compound & symmetry & functional & formation enthalpy [eV/atom] \\
\hline
PtCu$_2$Zn$_6$ & P$\bar{3}$m1, trigonal & r2SCAN & -0.2 \\
HfPt$_5$Sb & P4/mmm, tetragonal & r2SCAN & -0.8 \\